DFT results

According to PBE+D3(BJ), P on the S site (site 3 of 3) in MoWS3Se in P3m1 (doped with 16.7% phosphorus) has an a-axis lattice constant of 3.189 Å, a lattice parameter c of 12.12 Å, an average nearest-neighbor distance at the 3-coordinate dopant site of 2.419 Å and a volume change per atom of -0.649 %.
According to GGA-PBEsol, Cd on the Sc site in Pd6TaSc in P4/mmm (substituted fraction x = 1/4) has an a-axis lattice constant of 3.927 Å, a lattice parameter c of 7.850 Å, an average nearest-neighbor distance at the 12-coordinate dopant site of 2.830 Å and a volume change per atom of 0.169 %.
At the GGA-PBEsol level, Hg3CdSTe3 in R3m shows an a-axis lattice constant of 8.965 Å, a lattice parameter c of 11.06 Å, a density of 7.308 g/cc, a mean nearest-neighbour distance of 2.666 Å and an average distance between S and its 4 nearest neighbours of 2.598 Å.
At the GGA-PBEsol level, TiGeO4 in Cmmm shows an a-axis lattice constant of 6.403 Å, a lattice parameter b of 6.429 Å and a lattice parameter c of 2.894 Å.
According to GGA-PBE, Pt on the Ni site (site 2 of 2) in Ni2Fe3 in P4/mmm (doped with 12.5% platinum) has an a-axis lattice constant of 2.527 Å, a lattice parameter c of 18.34 Å, an average nearest-neighbor distance at the 12-coordinate dopant site of 2.592 Å and a volume change per atom of 2.776 %.
According to GGA-PBEsol, N substituting for O in alpha-quartz SiO2 in P3221 (16.7% N) has an a-axis lattice constant of 4.957 Å, a lattice parameter c of 5.468 Å, an average nearest-neighbor distance at the 2-coordinate dopant site of 1.704 Å and a volume change per atom of 2.349 %.
According to r2SCAN meta-GGA, Mg3SSe2 in P-3m1 has an a-axis lattice constant of 3.800 Å and a lattice parameter c of 9.310 Å.
At the GGA-PBEsol level, Ti on the Ta site in RuWTa2 in P4/mmm (substituted fraction x = 1/16) shows an a-axis lattice constant of 3.168 Å, a lattice parameter c of 6.353 Å, an average nearest-neighbor distance at the 8-coordinate dopant site of 2.738 Å and a volume change per atom of -0.406 %.
At the GGA-PBE level, P on the Ge site (next to 4 Ge) in Ge2Si3 in C2/m (substituted fraction x = 1/12) shows an a-axis lattice constant of 6.842 Å, a lattice parameter b of 3.939 Å, a lattice parameter c of 16.20 Å, an average nearest-neighbor distance at the 4-coordinate dopant site of 2.417 Å and a volume change per atom of -0.634 %.
At the GGA-PBEsol level, Ag3Au in P63/mmc shows an a-axis lattice constant of 5.736 Å, a lattice parameter c of 4.700 Å, a density of 12.91 g/cc, a mean nearest-neighbour distance of 2.866 Å and a minimum nearest-neighbour distance of 2.866 Å.
According to r2SCAN+D3(BJ), ZrHf3S5Se3 in Cm has an a-axis lattice constant of 24.91 Å, a lattice parameter b of 3.686 Å and a lattice parameter c of 6.384 Å.
At the GGA-PBE level, Li substituting for Au in LaAu2Si2 in I4/mmm (1 in 10) shows an a-axis lattice constant of 4.362 Å, a lattice parameter c of 10.35 Å, an average nearest-neighbor distance at the 4-coordinate dopant site of 2.621 Å and a volume change per atom of -0.658 %.